Calculated properties

formula	system	functional	remark	adsorption energy relative to that on the clean surface (positive = destabilized) [eV]
PtCl2(CO)2 adsorbed on Si-terminated PtSi(011) (axes b < a < c) precovered with 15.8 Si per nm²	1.58 nm² cell	optB88-vdW//rev-vdW-DF2	the same calculation in rev-vdW-DF2 missed its lab check on clean surfaces; the surface itself rearranges; an adsorbed state may be short-lived; a pose with a barely broken bond is lower; it may split as it lands; the search may have missed a lower arrangement of the layer; the clean surface was searched harder than the layer	0.12
Rh(acac)(CO)2 adsorbed on Rh(211) precovered with 1.7 acac per nm²	1.78 nm² cell, acac: acetylacetonate	r2SCAN+rVV10//rev-vdW-DF2	the same calculation in rev-vdW-DF2 missed its lab check on clean surfaces; an adsorbed state may be short-lived; the slab's lower magnetic state isn't used; it binds differently on the clean surface	1.15
AlI3 adsorbed on Al/Ni-terminated NiAl(110) precovered with 1.2 iPr-amd per nm²	1.64 nm² cell, iPr-amd: N,N'-diisopropylacetamidinate	r2SCAN+rVV10//rev-vdW-DF2	the same calculation in rev-vdW-DF2 missed its lab check on clean surfaces; a bond is so stretched that an adsorbate may be little more than its pieces; an adsorbed state may be short-lived; it may split as it lands; the clean surface's cell may differ in width	-0.07
CH₂OH* on Ru(101̄5) at an EtCp precoverage of 1.8 nm⁻²	1.69 nm² cell	RPBE//rev-vdW-DF2	the same calculation in rev-vdW-DF2 missed its lab check on clean surfaces; the clean surface's cell may differ in width	0.39
IrCl₃ adsorbed on Si-terminated IrSi(011) (axes b < a < c) with 12.7 H per nm² adsorbed beforehand	1.57 nm² cell	r2SCAN+rVV10//rev-vdW-DF2	the same calculation in rev-vdW-DF2 missed its lab check on clean surfaces; it may split as it lands; a bond is so stretched that an adsorbate may be little more than its pieces; an adsorbed state may be short-lived	0.69
Co(CO)₄ on Si-terminated CoSi₂(111) with 8.1 Cl atoms per nm² preadsorbed	1.12 nm² cell	r2SCAN+rVV10//rev-vdW-DF2	the same calculation in rev-vdW-DF2 missed its lab check on clean surfaces; the surface itself rearranges; it binds differently on the clean surface	1.68
Ni(CH₂CHCH₂)₂ adsorbate on delta-Ni₂Si(100) indexed with b < a < c, Ni termination, precovered with Cl at 5.7 nm⁻²	1.05 nm² cell	rev-vdW-DF2	this method missed its lab check on clean surfaces; it binds differently on the clean surface	1.37
adsorbed SiCl₄ on dmap-precovered (1.9 nm⁻²) Ni/Si-terminated NiSi(111)	1.54 nm² cell, dmap: 1-dimethylamino-2-propoxide	optB88-vdW//rev-vdW-DF2	the same calculation in rev-vdW-DF2 missed its lab check on clean surfaces; the layer has a lower arrangement that the search missed; the clean surface's cell may differ in width	-0.12